Simulation summary

| Compound | System | Functional | Remark | Deviation of the cation interplanar spacing d_1,2 from its bulk value (planes indexed from the surface with positive polarization charge) [%] | Deviation of the cation interplanar spacing d_2,3 from its bulk value (planes indexed from the surface with positive polarization charge) [%] | Deviation of the cation interplanar spacing d_3,4 from its bulk value (planes indexed from the surface with positive polarization charge) [%] | Deviation of the cation interplanar spacing d_4,5 from its bulk value (planes indexed from the surface with positive polarization charge) [%] | Deviation of the cation interplanar spacing d_5,6 from its bulk value (planes indexed from the surface with positive polarization charge) [%] | Deviation of the cation interplanar spacing d_6,7 from its bulk value (planes indexed from the surface with positive polarization charge) [%] |
|---|---|---|---|---|---|---|---|---|---|
| isolated slab with 8 metal-atom layers built from bulk ferroelectric Pca21 Hf<sub>0.5</sub>Zr<sub>0.5</sub>O<sub>2</sub> in the (101) orientation | polar axis c, Hf and Zr in alternate planes, with 1 × (NH2⁻ added on the positive face and H⁺ added on the negative face) per 37 Å² cell | r²SCAN+rVV10 | not checked against measurements | -9.0 | 2.3 | 0.5 | 0.1 | -1.7 | 4.9 |